Calculations on phosphorus incorporated on the aluminum sublattice in α-aluminum(III) oxide (R-3c) (neutral, averaged over directions) with r²SCAN + T-matrix and Boltzmann transport (remark: this method missed its lab check) yield a lattice contribution to the thermal conductivity at room temperature with 1 × 10¹⁷ defects per cm³ of 39.5 W/(m K), a lattice thermal conductivity at room temperature for a defect concentration of 1 × 10¹⁸ cm⁻³ of 39.4 W/(m K), a lattice heat conductivity for 1 × 10¹⁹ defects per cubic centimeter at room temperature of 38.3 W/(m K), a lattice thermal conductivity (LTC) with 1 × 10^20 defects/cm^3 at room temperature of 31.6 W/(m K) and a κph (T = 300 K, n_def = 1 × 10²¹ cm⁻³) of 17.9 W/(m K).
Calculations on Mo on B's site in zinc-blende BP (F-43m) (charge +1, 2 unpaired electrons, no free-carrier scattering) with r²SCAN + T-matrix and Boltzmann transport (remark: this method missed its lab check on dopants that give free carriers; leaves out scattering by the defect's spin or reorientation; rough, as it's largely extrapolated to long waves) yield a κph (T = 300 K, n_def = 1 × 10²¹ cm⁻³) of 37.1 W/(m K).
Calculations on platinum incorporated on the carbon sublattice in 4H-carborundum (P6_3mc) (4H polytype, quasi-cubic (k) C site, neutral, 1e20 defects/cm³, averaged over directions) with PBEsol (partly with r²SCAN force constants) + T-matrix and Boltzmann transport (remark: the same calculation in r2SCAN missed its lab check; from a small supercell, whose images affect the defect strongly) yield a κL (300 K, defect mass perturbation only) of 124 W/(m K) and a phonon thermal conductivity at room temperature with defect-induced force-constant changes but no mass difference of 199 W/(m K).
Calculations on Sb on In's site in ZnInGaO4 (R3m) (ordered model, charge +2, no free-carrier scattering, 1e20 defects/cm³) with r²SCAN + T-matrix and Boltzmann transport (remark: this method missed its lab check on dopants that give free carriers; the defect's scattering is probably a little low; the real, disordered material conducts heat much less well) yield a κ_lat perpendicular to c at room temperature of 24.6 W/(m K) and a κL ∥ c at room temperature of 18.4 W/(m K).